Task: estimate the r2SCAN meta-GGA result for Fe4GaBi (P-62m).
Answer: net magnetic moment 1.71 μB per atom

Task: estimate the r2SCAN meta-GGA result for MgZrN2 (R-3m, #166).
Answer: net magnetic moment 0.00 μB per atom

Q: What does DFT (PBEsol) give for K6SrSi4O12 (C2/m)?
A: The net magnetic moment is 0.00 μB per atom.

Task: estimate the r2SCAN+rVV10 result for Mg2Zn16P6Se9 (F222, #22).
Answer: net magnetic moment 0.00 μB per atom

Task: estimate the r2SCAN meta-GGA result for Ca2As2O7 (Fd-3m, #227).
Answer: net magnetic moment 0.00 μB per atom

Task: estimate the r2SCAN meta-GGA result for Sc2NbAlC2 (P6_3/mmc, #194).
Answer: net magnetic moment 0.00 μB per atom

Task: estimate the r2SCANh result for RbLaTa2O7 (P4/mmm, #123).
Answer: net magnetic moment 0.00 μB per atom

Task: estimate the r2SCAN meta-GGA result for Chevrel-phase UMo6S8.
Answer: net magnetic moment 0.00 μB per atom

Task: estimate the r2SCAN+rVV10 result for NaPrO2 (I4_1/amd, #141) (remark: 4f moments left out).
Answer: net magnetic moment 0.00 μB per atom

Task: estimate the r2SCAN meta-GGA result for Hf9N8Te8 (R-3m, #166).
Answer: net magnetic moment 0.00 μB per atom

Task: estimate the r2SCAN meta-GGA result for CsTa9GaTe4 (P4/mmm, #123).
Answer: net magnetic moment 0.00 μB per atom

Task: estimate the r2SCAN meta-GGA result for Cu2HgSiTe2S2 (C2, #5).
Answer: net magnetic moment 0.00 μB per atom

Q: What does r2SCAN+U give for Cs3Mo2O8 (C2/c) (remark: the magnetic order is undecided)?
A: The net magnetic moment is 0.08 μB per atom.

Q: What does r2SCAN+rVV10 give for Ca2Cd2As2S (R-3m, #166)?
A: The net magnetic moment is 0.00 μB per atom.

Q: What does B3LYP give for Cu16Al16SnTe15S16 (P1, #1)?
A: The net magnetic moment is 0.00 μB per atom.

Task: estimate the r2SCAN+rVV10 result for SrNi2 (P-3m1, #164) (remark: the magnetic order is undecided).
Answer: net magnetic moment 0.17 μB per atom

Q: What does r2SCAN meta-GGA give for Na2Co3Fe3Se6 (P3, #143)?
A: The net magnetic moment is 0.07 μB per atom.

Q: What does r2SCAN meta-GGA give for Ni7Pt2B8 (C2/m)?
A: The net magnetic moment is 0.00 μB per atom.

Q: What does r2SCAN meta-GGA give for Cu2P (Fm-3m, #225)?
A: The net magnetic moment is 0.00 μB per atom.

Q: What does r2SCANh give for Li3AgMgBeAl4Se2S8 (P1, #1)?
A: The net magnetic moment is 0.00 μB per atom.

Q: What does r2SCAN meta-GGA give for Sr2ZnO3 (Pnma)?
A: The net magnetic moment is 0.00 μB per atom.

Task: estimate the r2SCAN meta-GGA result for TiTaFeCoAs2 (P2_1/m, #11).
Answer: net magnetic moment 0.00 μB per atom

Q: What does r2SCAN+rVV10 give for BiNb6O10(AsO4)5 (P-4, #81)?
A: The net magnetic moment is 0.00 μB per atom.

Task: estimate the r2SCAN meta-GGA result for Ga5Ti6O16 (R-3m, #166) (remark: the magnetic order is undecided).
Answer: net magnetic moment 0.00 μB per atom

Task: estimate the HSE06 hybrid DFT result for Lu3V8PO24 (P1).
Answer: net magnetic moment 0.00 μB per atom

Q: What does r2SCAN+rVV10 give for ZnIn2SiP4 (Pc)?
A: The net magnetic moment is 0.00 μB per atom.

Q: What does r2SCAN meta-GGA give for Ti11GeSi4 (I422, #97)?
A: The net magnetic moment is 0.00 μB per atom.

Q: What does HSE06 hybrid DFT give for L21 Ni2ZnGe?
A: The net magnetic moment is 0.00 μB per atom.

Task: estimate the r2SCAN meta-GGA result for ThZr2O6 (P-31m, #162).
Answer: net magnetic moment 0.00 μB per atom

Q: What does r2SCAN meta-GGA give for K2SnS3 (Pnma, #62)?
A: The net magnetic moment is 0.00 μB per atom.

Task: estimate the r2SCAN+rVV10 result for PtRuTe4 (P2_1/c, #14).
Answer: net magnetic moment 0.00 μB per atom

Task: estimate the r2SCAN meta-GGA result for Cu2SiSe3 (Cc, #9).
Answer: net magnetic moment 0.00 μB per atom